{"formula": "Sn₃BaS₄", "sg": "Pm, no. 6", "xc": "G0W0 with spin-orbit coupling", "theoretical band gap [eV]": 1.44}
{"formula": "Ti₂₆Zr₂₇HfC₅₄", "sg": "P1̄, no. 2", "xc": "DFT-r2SCAN", "cell volume per atom [Å³/atom]": 11.7}
{"formula": "Cu₄SiP₈", "sg": "I4₁/a, no. 88", "case": "(110)-oriented surface", "xc": "DFT-r2SCAN", "surface energy [J/m²]": 0.93}
{"formula": "GaCo₃Mn₂", "sg": "Cmmm, no. 65", "case": "(010)-oriented surface", "xc": "DFT-r2SCAN", "surface energy [J/m²]": 1.85}
{"formula": "ScMo2O6", "sg": "P42/mnm", "case": "(110) surface", "xc": "DFT-r2SCAN", "surface energy [J/m²]": 0.94}
{"formula": "YBO₃", "sg": "Pnma, no. 62", "xc": "r2SCAN+rVV10", "density [g/cc]": 4.13, "formation energy ΔEcp relative to the most competing phases [meV per atom]": 54, "E_coh [eV atom⁻¹]": 7.21}
{"formula": "CaGe₄O₉", "sg": "C2, no. 5", "xc": "DFT-r2SCAN", "formation enthalpy [eV atom⁻¹]": -2.06}
{"formula": "Zn₅Rh₆Mn", "sg": "Cmmm, no. 65", "case": "(131)-oriented surface", "xc": "DFT-r2SCAN", "vacuum work function [eV]": 4.39}
{"formula": "EuGd2BeO5", "sg": "P21/c", "xc": "DFT-r2SCAN", "density [g/cc]": 8.51, "formation energy ΔEcp relative to the most competing phases [meV per atom]": -19, "E_coh [eV atom⁻¹]": 6.56}
{"formula": "Hf5GaSn3", "sg": "P63/mcm", "case": "(10-10) surface", "xc": "DFT-r2SCAN", "remark": "on (10−10), O next to Hf, H to Hf and Sn", "Ea(H₂O* dissociation, r2SCAN) [eV]": 0.47, "EFS(H₂O dissociation, adjacent fragments, r²SCAN) [eV]": -2.08, "transition-state energy ETS for dissociative adsorption of H₂O (r²SCAN) [eV]": -0.407}
{"formula": "InBiO₄", "sg": "P2₁/c, no. 14", "case": "(111̄)-oriented surface", "xc": "r2SCAN+rVV10", "remark": "a learned potential puts a cut that couldn't be used 0.09 J/m² lower", "depth of the valence band maximum below the vacuum level in semilocal DFT [eV]": 7.97, "semilocal EA [eV]": 7.55}
{"formula": "(AsSF3)(NSF3)15", "sg": "Cm", "xc": "HSE06+D3", "cell volume per atom [Å³/atom]": 16.2}
{"formula": "ZrCrAgS₄", "sg": "Imma, no. 74", "xc": "DFT-HSE06", "theoretical direct band gap [eV]": 1.41}
{"formula": "ordered GaTe₀.₅S₀.₅", "sg": "P6̄m2, no. 187", "xc": "r2SCAN+rVV10", "net magnetization [μ_B/atom]": 0.00}
{"formula": "Ti₅Si₃", "sg": "I4/mcm, no. 140", "xc": "DFT-r2SCAN", "formation enthalpy [eV atom⁻¹]": -0.78, "expt.": "Ti5Si3 (P63/mcm): formation enthalpy = -580 kJ/mol (298 K)"}
{"formula": "HfZrIr", "sg": "Fmmm", "case": "(100) surface", "xc": "DFT-r2SCAN", "surface energy [J/m²]": 1.97}